compound & space group & system & theory & remark & result \\
\hline
orthorhombic Y2In3BN6 & Pmm2, No. 25 & at 4 GPa & DFT-PBEsol & - & DOS near EF (about ±0.4 eV) 0.138 states/eV per atom \\
Sb2Te3 & - & freestanding sheet, +0.5% biaxial strain in its plane & DFT (r2SCAN) & - & VBM depth below vacuum 5.0 eV \\
Ge4P2BrI & Cm & - & DFT-PBEsol & - & average volume per atom 23 Å^3/atom \\
tetragonal PbSiGe2 & P-4m2, No. 115 & +0.5% biaxial strain in the (001) plane & DFT-PBEsol & - & DOS near EF (about ±0.2 eV) 0.088 states/eV per atom; total energy per atom referenced to zero strain 0.342 meV atom⁻¹; mean in-plane stress (negative in compression) 0.449 GPa \\
hexagonal EuGe2 & P6/mmm, No. 191 & +2% biaxial strain in the (0001) plane & PET-OMat-S (machine-learned potential) & - & total energy per atom referenced to zero strain 6.585 meV atom⁻¹; mean in-plane stress (negative in compression) 2.070 GPa \\
tetragonal Fe2CoPd & P4/mmm, No. 123 & -2.4% uniaxial strain along [001] & DFT-PBEsol & - & total magnetic moment per atom 1.9 μB per atom \\
orthorhombic CdHgS2 & Pmn2_1, No. 31 & - & PBE+D3 & - & calculated minimum direct band gap 0.180 eV \\
rhombohedral Li2TaNbS6 & R3, No. 146 & - & PET-OMat-S (machine-learned potential) & - & average volume per atom 20 Å^3/atom \\
orthorhombic RhCoAs & Pnma, No. 62 & +3.6% uniaxial strain along [010], other dimensions held & DFT-PBE & - & average nearest-neighbor distance ⟨dNN⟩ 2.362 Å; shortest As–neighbor distance in the first coordination shell 2.311 Å; longest As bond length in the first coordination shell 2.722 Å \\
tetragonal FeCo3 & P4/mmm, No. 123 & - & DFT (LDA) & doubtful: it includes the strain energy of another functional's geometry & ΔE (vs. Pmm2 phase) -3.86 meV atom⁻¹ \\
tetragonal PbAl2ZrO6 & I-42m, No. 121 & - & DFT (LDA) & - & electron effective mass 0.94 m0 \\
monoclinic Pt2IrNiSi4 & Pm, No. 6 & - & DFT (r2SCAN) & - & DOS near EF (about ±0.2 eV) 0.233 states/eV per atom \\